Simulation summary

Calculations on Ga substituting for Si (site 1 of 5) in SnSi5C6 [P3m1] (1 in 15) with SCAN (remark: doubtful) yield a cell spin magnetic moment of 0.252 μB and a maximum atom-resolved spin moment of 0.032 μB.
Calculations on Te at the I position (site 1 of 2) in Sb2SSeI2 [P21/m, #11] (with 12.5% tellurium) with LDA yield a cell spin magnetic moment of 0.976 μB and a maximum atom-resolved spin moment of 0.596 μB.
With MACE-MPA-0 (machine-learned potential), we obtain for TiMo3C4 [P-6m2, #187] a GH of 132.3 GPa, a modulus of elasticity (Hill average) of 354.8 GPa, an elastic tensor component C11 of 560.6 GPa, an elastic tensor component C12 of 256.9 GPa, an elastic tensor component C13 of 267.8 GPa and an elastic tensor component C33 of 646.8 GPa.
With MACE-MPA-0 (machine-learned potential), we obtain for CaCdC2O6 [R-3] a formation energy per atom of -1.99 eV per atom.